Calculated properties

hexagonal BaSrAu2Si2 in P-6m2 | DFT-r2SCAN | lattice parameter a 4.309 Å | cell length c 38.48 Å | theoretical density 7.246 g cm⁻³ | mean nearest-neighbour (NN) spacing 2.811 Å
CsBe4As3 in P4/mmm, +3% uniaxial strain along [001] | DFT-PBEsol | CBM effective mass 0.36 mₑ